Compound, Theory, Length of the new titanium–hydrogen bond in the first reaction product [Å], Mayer bond order of the new Ti-H bond in the first product, Charge on Ti in the first product from Hirshfeld population analysis [e], new B–I bond length in the second product [Å], Second-product Mayer bond order for the newly created B–I bond, "q(B) (Hirshfeld, second product) [e]"
vapor-phase ligand metathesis of TiH₂I₂ with BH₃ giving TiH₃I and BH₂I, ωB97X-D3(BJ), 1.68, 0.97, 0.46, 2.10, 1.36, 0.12